Calculated properties

[binary-encounter-Bethe (BEB) theory on Hartree-Fock orbitals with an ωB97M-V threshold] gaseous Co(allyl)(CO), name: (allyl)(carbonyl)cobalt (remark: not checked against measurements; its ionization threshold is unsure): total cross section for ionization by electron impact at 8 eV = 0.235 Å², total cross section for ionization by electron impact at 10 eV = 0.821 Å², total cross section for ionization by electron impact at 12 eV = 1.42 Å², total cross section for ionization by electron impact at 15 eV = 2.33 Å²
[ωB97M-V/C-PCM//B3LYP-D4] water-induced Si–N bond scission in aqueous Si(CH3)2(NH2)-NHSiH3 (a molecular model of SiCN), associative route in pure H₂O, 3 explicit waters in addition to the reactants (remark: this method missed its lab check): free energy of the pre-reaction complex with respect to the isolated reactants at 25 °C = 23.7 kJ/mol, ΔG(separated reactants → intermediate adduct) at 25 °C = 13.1 kJ/mol, relative Gibbs energy of TS2 at 25 °C (Si-N cleavage and 2 H transfers, separated reactants set to zero) = 54.4 kJ/mol, ΔG of the product complex vs. separated reactants (25 °C) = -12.4 kJ/mol
[r2SCAN on HSE06 geometries] cubic diamond (carbon), B(C)-N(C) associate, charge -1, spin 1/2, about Cs symmetry, nucleus: C with 4 C at 1.53 to 1.55 Å, 2.36 Å from the atom with the most spin (remark: in a test radical the isotropic part was over 25% off the all-electron value): ¹³C isotropic hyperfine parameter a_iso = 34.5 MHz, ¹³C anisotropic hyperfine parameter b (A∥ = a + 2b) = 2.33 MHz
[HSE06-D3//r2SCAN+rVV10] SiF4/β-Si3N4(0001) adsorption system, bare surface, molecular adsorption, coverage 0.67 nm⁻² (remark: not checked against measurements; partly dissociated, with a bond stretched by over 18%; the surface is metastable, as it has a lower form; at best metastable, as a reacted form is lower in r2SCAN+rVV10): ΔE_ads (negative means binding) = -0.95 eV
[G0W0@ωB97X-D3(BJ)//ωB97X-D3(BJ)] gaseous CH2FCHF, name: 1,2-difluoroethyl radical (remark: not checked against measurements): IE of occupied level 13, numbered from the top with degenerate levels merged = 21.6 eV, IE of occupied level 14, numbered from the top with degenerate levels merged = 25.0 eV, IE of occupied level 15, numbered from the top with degenerate levels merged = 25.5 eV, IE of occupied level 16, numbered from the top with degenerate levels merged = 37.2 eV, IE of occupied level 17, numbered from the top with degenerate levels merged = 38.7 eV
[r2SCAN+rVV10] polar orthorhombic HfO2 (space group 29) with a cation-site Ce fraction of 6.25%, (001) film, +3% biaxial strain, Hf30Ce2O64 SQS cell, homogeneous polarization switching with polar and spacer layers interchanged (remark: this method missed its lab check; the path passes a structure below both polar states; real films switch at far lower fields): theoretical intrinsic coercivity from the steepest slope of the polarization-reversal path, forward = 23.7 MV/cm, intrinsic E_c from the steepest slope of the path (backward) = 27.2 MV/cm
[r2SCAN+rVV10//rev-vdW-DF2] the reaction MoH2(Cp)* → MoH(Cp)* + H* on Mo/Si-terminated tetragonal MoSi2(110) (remark: this method puts whole depositions too far uphill): ΔE_r (each adsorbed species calculated separately) = -0.10 eV
[PBEsol on HSE06 geometries] bixbyite indium oxide (Ia-3, #206), C(O) defect, charge +3, spin 1/2, about C1 symmetry, nucleus: C with 2 O at 1.28 Å and 1 In at 2.12 Å, part of the defect, 2.12 Å from the atom with the most spin (remark: this charge is never the stable one): ¹³C isotropic hyperfine parameter a_iso = 82.2 MHz, ¹³C anisotropic hyperfine parameter b (A∥ = a + 2b) = 6.12 MHz, net spin within the atom's Voronoi cell = 0.062 electrons
[ωB97X-D3(BJ)] the gas-phase ligand exchange GaF3 + SiCl(CH3)3 → GaClF2 + SiF(CH3)3: entropy of activation at 298 K with respect to the free reactants (singlet channel, 1 bar standard state) = -165.6 J/(mol K), ΔE_ZPE (singlet TS minus separated reactants) = 4.0 kJ/mol
[r²SCAN] orthorhombic Hf0.5Zr0.5O2 slab between the (111) surfaces of two TiN electrodes, with a further 5.6 O atoms per square nanometre, added Si atom (bonded to 3 N at 1.78 to 1.86 Å and 2 O at 1.83 to 1.86 Å; in the electrode's outer plane that the polarization points towards) at Si on Ti's site (in the electrode's outer plane that the polarization points towards) in a stack (remark: one small model of the interface; the oxide has a head-to-head domain wall): Bader atomic charge Q_B(Si) in the electronic ground state = 3.12 e
[r2SCAN molecular dynamics] zinc-blende ZnS(110), with one H2S for each top Zn, a third of them split into SH and H, recoil ejection of H2S from the surface, kick along the outward normal to the group H2S as a whole, which has 1 S-Zn bond to the surface and whose S lies 0.76 Å below the highest atom, 1.22 nm² cell at 0 K, one trajectory after a recoil of 0.8605 eV: potential energy change at 24.99 fs = 0.19 eV, potential energy change at 53.59 fs = 0.43 eV, potential energy change at 90.99 fs = 0.58 eV, potential energy change at 137.19 fs = 0.60 eV, potential energy change at 194.39 fs = 0.69 eV
[HSE06] hafnium oxide (HfO2) (Pca2_1, #29), W(Hf) defect, charge +1, spin 1/2, about C1 symmetry, nucleus: O with 1 W at 1.93 Å and 2 Hf at 2.21 to 2.22 Å, 1.93 Å from the atom with the most spin (remark: the electron may be partly the host's own): Fermi contact hyperfine coupling a_iso of ¹⁷O = -0.35 MHz, A_dip(¹⁷O) (A∥ = A_iso + 2A_dip) = -9.64 MHz, nuclear quadrupole coupling constant of ¹⁷O = 4.19 MHz, asymmetry parameter η = 0.27, net spin within the atom's Voronoi cell = 0.061 electrons, local p-channel spin population (PAW-sphere projection) = 0.028 electrons
[HSE06 on r2SCAN geometries] cubic BN (F-43m) containing 1.3×10²¹ cm⁻³ substitutional O on N sites (1.56% site fraction), non-SOC calculation, ordered array of neutral impurities, host at its undoped r2SCAN lattice constants (remark: this method missed its lab check): calculated shift in band-gap energy when the undoped host is given as many electrons, balanced by a uniform positive background charge = -0.063 eV, conductivity effective mass of the undoped host with an equal electron concentration in jellium = 0.400 m₀, intraband plasma frequency of the pure host at equal electron doping with a homogeneous neutralizing background = 2.14 eV
[ωB97M-V/C-PCM//B3LYP-D4] aqueous HF plus HCl cleavage of the Si-O bond at Si(OH)2-O in the strained SiO2 ring model Si(OH)2O(SiH2O), 3 extra explicit H2O, [preassociated etchant] = 1 M, associative mechanism (remark: this method missed its lab check): Gibbs energy of activation at 25 °C taken as the largest increase from the reactants or any preceding minimum = 29.9 kJ/mol, log10(k_Eyring/s⁻¹) per bond at 25 °C with 1 mol/L pre-associated etchant = 7.5
[r2SCAN on HSE06 geometries] wurtzite gallium nitride, Ca(Ga)-Mg(Ga) associate, charge 0, spin 1, about C1 symmetry, nucleus: Mg with 4 N at 2.00 to 2.09 Å, part of the defect, 2.09 Å from the atom with the most spin: C_Q(²⁵Mg) = 10.7 MHz, net spin within the atom's Voronoi cell = 0.000 electrons
[r²SCAN] amorphous In-Ga oxide (In:Ga = 1:5), O atom (bonded to 1 In and 2 Ga; 3.82 Å from the defect) at interstitial H (charge +1; as a hydroxyl; nearest metals Ga at 2.5 Å, In at 2.6 Å, Ga at 2.6 Å, In at 2.6 Å and Ga at 2.7 Å) (remark: not checked against measurements; a learned potential made the glass; without the cell's charged background, about 0.2 eV higher per unit of positive charge; with the core hole its sign may differ): initial-state chemical shift of the O 1s binding energy from its mean in the defect-free film = -0.06 eV, initial-state contribution to the O 1s binding energy shift, referenced to the same atom with no defect present = 0.03 eV